Within RPBE//rev-vdW-DF2, the reaction cyclo[C(CH2CH3)CH2CH2CH2CH]* → cyclo[C(CH2CH3)CH2CH2CHCH]* + H* on Al-terminated RuAl(100) is found to have an apparent activation barrier, referenced to the gas-phase reactant of 1.11 eV.
The ledge along [011] on the (100)-oriented surface of copper (No. 225) (10-fold coordinated Cu atom (neighbors within 3.03 Å) on the stepped (5 -1 1) surface with 6.3 Å wide terraces and unreconstructed single-layer steps) was studied in PBEsol, where its outward relaxation perpendicular to the vicinal surface relative to the bulk-terminated position equals 0.05 Å, its average relative bond-length change Δd/d_bulk equals -0.1 % and its centroid of the occupied d-projected DOS with respect to EF equals -2.66 eV.
Within r²SCAN, an O atom (bonded to 2 Ga and 1 Zn; 2.92 Å from the defect) at an O vacancy holding two H (charge +2; as one H on metal and a hydroxyl; the missing O was bonded to 2 In, 1 Ga and 1 Zn; nearest metals Ga at 1.9 Å, Zn at 2.1 Å, In at 2.3 Å, In at 2.5 Å and Zn at 3.3 Å) in amorphous InGaZnO4 (cooled at 3 K/ps) (remark: not checked against measurements; a learned potential made the glass; without the cell's charged background, about 0.2 eV higher per unit of positive charge; with the core hole its sign may differ) is found to have an O 1s binding energy shift in the initial-state approximation, relative to the O mean in the pristine film of 0.34 eV and an initial-state contribution to the O 1s binding energy shift, referenced to the same atom with no defect present of 0.07 eV.
Within CCSD(T)//PBE0-D3(BJ), the gas-phase reaction OCHNCO → NHCO + CO (remark: not checked against measurements) is found to have a ΔHr(T = 298 K) of -12.6 kJ/mol.
1H-NbS₂ monolayer, free-standing, with one top-side S point vacancy and one Hf atom (landing site for approach from below) was studied in rev-vdW-DF2 (remark: the same calculation in r2SCAN+rVV10 missed its lab check), where its out-of-plane position relative to the sheet centre plane equals -2.48 Å.
Within rev-vdW-DF2 with HSE06 band edges, a Li_Y center in cubic yttrium sesquioxide (Wyckoff site 8a, coordination number 6 with O ligands, mean distance 2.28 Å, each chemical potential equal to the energy per atom of the pure element) (remark: not checked against measurements) is found to have a formation energy with the Fermi level at midgap of 5.98 eV and a ground-state defect charge for EF − EV = Eg/2 of -2 e.
Within transition-state theory on ωB97M-V//r2SCAN+rVV10, the reaction O-H* + HfCp2Me2 → O-Hf(C5H5)Me2* + CpH (HfCp2Me2 = bis(cyclopentadienyl)dimethylhafnium) on amorphous SiO₂ film surface with an areal OH density of 4.1/nm² (at a gas pressure of 10 Pa, in a 1.45 nm² simulation cell) (remark: r2SCAN+rVV10 missed its lab check on sticking probabilities; one patch of a glass that a learned potential made; the saddle may be that of another motion; the slab has a lower form; with estimated vibrations) is found to have a log₁₀ of the net reaction rate per surface site (s⁻¹) at 150 °C, side reactions ignored of -8.3, a log₁₀ of the net reaction rate per surface site (s⁻¹) at 250 °C, side reactions ignored of -6.8, a log₁₀ of the net reaction rate per surface site (s⁻¹) at 350 °C, side reactions ignored of -6.0 and a log₁₀ of the net reaction rate per surface site (s⁻¹) at 450 °C, side reactions ignored of -5.4.
Within r²SCAN, ordered Sb-for-Si substitution (1 per 16 Si sites) in elemental silicon (No. 227) (neutral Si₁₅Sb supercell, space group F-43m, uniaxial tension along [111], all other stress components relaxed) is found to have an E_strain at tensile strain ε = 1% of 0.9 meV per atom, an E_strain at tensile strain ε = 2.5% of 5.7 meV per atom, an E_strain at tensile strain ε = 5% of 22.7 meV per atom, an E_strain at tensile strain ε = 7.5% of 51.0 meV per atom, an E_strain at tensile strain ε = 10% of 89.8 meV per atom and an E_strain at tensile strain ε = 12.5% of 136.3 meV per atom.
An O atom (neighbours Ga at 1.87 Å (which has 4 O), In at 2.13 Å (4 O), In at 2.16 Å (5 O); 2.76 Å from the defect) at an O vacancy (charge 0; the missing O was bonded to 1 In, 1 Ga and 2 Zn; nearest metals Ga at 1.7 Å, Zn at 1.9 Å, Zn at 2.0 Å, In at 2.9 Å and Ga at 3.2 Å) in amorphous mixed oxide of indium, gallium and zinc in the atomic proportions 4:2:3 (broadening width 1 eV, energies corrected to reproduce the experimental peak in ZnO) was studied in r2SCAN with a full core hole (remark: such values missed their lab check; a learned potential made the glass), where its photon energy at which the O K-edge absorption cross section first reaches 0.25 Mb equals 531.23 eV, its E_centroid (O K-edge XAS, 528–548 eV) equals 538.55 eV, its position of the 1st of 3 absorption peaks at the O K edge equals 533.4 eV, its E_peak (O K-edge XAS, 2nd of 3 peaks) equals 536.7 eV and its photon energy at the 3rd of 3 O K-edge absorption maxima equals 539.3 eV.
a substitutional nitrogen impurity (N_O) in amorphous In-Ga-Zn-O of composition In:Ga:Zn = 1:1:2 was studied in HSE06 (remark: a learned potential made the glass; not checked against measurements, and a related check on crystals missed; a single hole may be bound too weakly), where its standard deviation over sites of the effective correlation energy U equals 0.44 eV.
hydrogen interstitial near the heterointerface of an amorphous HfO₂ film on amorphous In₃GaZn₂O₈ (0.1 Å from interface 2 in a-HfO₂, bonded to 1 O for q = +1 and to 1 Hf + 1 In for q = -1) was studied in HSE06 (remark: one site in one model; one charge is only metastable; its depth differs with its charge; this method missed its lab check), where its Et − Ev (+1/-1), a-In₃GaZn₂O₈ equals 3.31 eV, its separation between the amorphous In₃GaZn₂O₈ conduction-band edge and the +1/-1 trap level, EC − Et equals -1.05 eV, its Et − Ev (+1/-1), a-HfO₂ equals 3.27 eV and its separation between the amorphous HfO₂ conduction-band edge and the +1/-1 trap level, EC − Et equals 2.28 eV.
Within harmonic transition-state theory on RPBE//rev-vdW-DF2, the reaction CH* → C* + H* on Ni/Si-terminated NiSi(010) (axes b < a < c) is found to have a log10 of the forward rate constant in s⁻¹ at 200 °C of 2.7, a log10 of the forward rate constant in s⁻¹ at 300 °C of 4.5, a log10 of the forward rate constant in s⁻¹ at 400 °C of 5.8 and a log10(k_rev/s⁻¹) at 300 °C, per site at unit coverages of 8.8.
A Zn_Zr center in hafnium zirconate (No. 2) (ordered alloy, under the most favorable growth conditions for the defect, Δμ_Zn = -2.18 eV and Δμ_Zr = -9.04 eV relative to the elemental phases) was studied in r2SCAN with HSE06 band edges (remark: not checked against measurements), where its E_form at the VBM (q = 0) equals 3.73 eV, its E_form at the VBM (q = -2) equals 6.18 eV and its formation energy with the Fermi level at midgap equals 0.80 eV.
The band of the bend of OH bonded to two Al (mixed with the bend of OH bonded to two Al and Hf; the 2nd highest in wavenumber of 4 such; 2 modes per cell) at the reacting site after the step O-H* + O-HfCl3* → (O)2HfCl2* + HCl (earlier: HfCl4 binds at O-H and loses Cl as HCl) on hydroxylated α-Al₂O₃(0001) with a bridging OH density of 15.3 nm⁻² (1.4 nm² supercell) was studied in r2SCAN+rVV10 (remark: such values missed their lab check in r2SCAN+rVV10; the product may have lower forms), where its harmonic frequency ω of the band's lowest-frequency mode equals 928 cm⁻¹ and its ω_harm (highest mode of the band) equals 943 cm⁻¹.
a substitutional fluorine impurity (F_O) in amorphous In-Ga-Zn-O of composition In:Ga:Zn = 1:3:6 (EF = EC, relative to ½F₂ and ½O₂, O site with Zn neighbors at 1.97, 1.97, 1.98 and 2.07 Å in the pristine host) was studied in HSE06 (relaxed in HSE06) (remark: a learned potential made the glass; not checked against measurements; one site in one model), where its defect formation energy E^f[X^q] for q = +1 equals -0.54 eV.
Ta on Hf's site in monoclinic HfO2 (P21/c) was studied in r2SCAN with HSE06 band edges (remark: this method missed its lab check), where its most positive thermodynamically stable charge state equals 1 e and its lowest stable charge state q equals -1 e.